DFT results

Crystal  Space group  System  Functional  Remark  Result
CaCoNiSn2  I-4m2  -  PBEsol  -  magnetic moment 0.2 μ_B/atom
orthorhombic SrCaZnP2  Cmc2_1, #36  -  r2SCAN  -  E_form -1.2 eV atom⁻¹
monoclinic Cu4ZrSnO6  Cm, #8  -  evGW0@r²SCAN  -  calculated bandgap energy 0.7 eV
cubic KSrHgSb  P-43m, #215  -  PET-OMat-S+D3(BJ) (machine-learned potential)  -  polycrystalline longitudinal sound velocity 3.015 km s⁻¹; isotropic aggregate VS 1.877 km s⁻¹; elastic-constant Debye temperature TD 192.7 K
monoclinic LuScTa2O8  P2, #3  -  vdW-DF  doubtful: it includes the strain energy of another functional's geometry  E_form -3.5 eV atom⁻¹
monoclinic Nb2SnO6  C2/c, #15  -  r2SCAN  -  E_form -2.6 eV atom⁻¹
monoclinic Ge4SSe3  Pm, #6  -2% [010] uniaxial strain  r²SCAN+rVV10  -  hole effective mass mh* harmonically averaged over directions 0.987 m_e; strain energy 1.788 meV/atom; uniaxial stress (+ tensile, − compressive) -1.248 GPa
rhombohedral Lu2CCl2  R-3m, #166  +2% [1-100] uniaxial strain  TASK  doubtful  hole effective mass mh* harmonically averaged over directions 1.108 m_e